Computed values

[v2-sregTM] Sr2Cu3Al6 (space group P-62m), (10-10) surface, 13.4 Å film: work function φ = 3.03 eV
[DFT (r2SCAN)] HfPdCuGa (space group No. 216), (110)-oriented surface, 4.4 Å thick film: surface formation energy = 1.61 J m⁻²